| formula | symmetry | system | functional | remark | result |
|---|---|---|---|---|---|
| HgAt2 | I-42d | - | HSE06 | - | Debye temperature Θ_D from the average sound velocity 60.82 K |
| Co9Cu5 | Amm2 | +2.4% biaxial strain in the (001) plane | PBEsol | - | longest Cu bond length in the first coordination shell 2.548 angstrom; out-of-plane strain ε_⊥ for the (001) orientation -1.997 % |
| tetragonal NbPd₂Pt₅ | I4/mmm, no. 139 | at the lattice parameters of NbPt₅Cu₂ | WC | - | electronic density of states near the Fermi level (within about 0.2 eV) 0.840 states/eV per atom |
| 4H-SnS2 | P63mc | +2% uniaxial strain along [11-20] | HSE06+BSE | - | median of the optical transition energies 5.548 eV |
| trigonal CaO₆Rh₂ | P-31m, no. 162 | - | SevenNet-0 (machine-learned potential) | - | arithmetic mean of the Voigt and Reuss shear moduli 26.07 GPa; VRH-averaged elastic modulus E 70.89 GPa; second-order elastic constant C11 150.4 GPa; second-order elastic constant C12 102.2 GPa; second-order elastic constant C13 62.28 GPa; second-order elastic constant C33 79.04 GPa |
| Ge2BiSbS6 | Cm | - | PET-MAD-S 1.6 (machine-learned potential) | - | arithmetic mean of the Voigt and Reuss shear moduli 11.62 GPa; VRH-averaged elastic modulus E 30.01 GPa; Poisson's ratio (Hill) 0.291; polycrystalline P-wave velocity 2.882 km/s; isotropic aggregate V_S 1.564 km/s; Debye temperature Θ_D from the average sound velocity 181.8 K |
| tetragonal Co₂GePdSi₂ | P4/mmm, no. 123 | P = 12 GPa | optB86b-vdW | - | reflectivity at 589 nm 52.29 %; real part of the complex refractive index at 589 nm 2.572; extinction coefficient κ (λ = 589 nm) 2.967; real part of the complex refractive index at 193 nm 2.377; extinction coefficient κ (λ = 193 nm) 2.991 |
| triclinic C₂₀H₂₀S₂ | P-1, no. 2 | P = 0.5 GPa | HSE06+D3 | - | electron effective mass 2.71 m_e |
| tetragonal Al₂CS | I-42d, no. 122 | - | PBEsol+D3 | - | volume 15.2 Å³ per atom |
| LuAg2 | P6/mmm | on the lattice of LuIn2 | PBEsol | - | electronic density of states near the Fermi level (within about 0.2 eV) 0.743 states/eV per atom; mean carrier speed at the Fermi energy 5.390 10⁵ m/s |
| trigonal Al₃As₃GaP | P3m1, no. 156 | - | r2SCAN | - | volume 22.2 Å³ per atom |
| tetragonal GeSe₄Sn | P-42c, no. 112 | - | PBEsol | - | calculated bandgap 0.28 eV |
| MnFe2Si | Fm-3m | -1.5% biaxial strain in the (001) plane | PBEsol | - | electronic density of states near the Fermi level (within about 0.2 eV) 0.889 states/eV per atom; mean carrier speed at the Fermi energy 1.388 10⁵ m/s; near-E_F spin polarization 96.48 %; maximum site-projected spin moment 2.330 Bohr magnetons; strain energy per atom 0.477 meV per atom; average in-plane stress (tensile positive) -1.438 GPa |
| rhombohedral GaY₄Zn₃ | R-3m, no. 166 | P = 3 GPa | PBEsol | - | volume 21.0 Å³ per atom |
| tetragonal Ir₄Pd₃V | I4/mmm, no. 139 | - | HSE06 | - | E_f -0.12 eV/atom |
| PbZnO2 | P4mm | on the lattice of SnZnO2 | LDA | doubtful: the gap is so narrow that the bands may be crossed or inverted | calculated lowest direct bandgap 0.743 eV |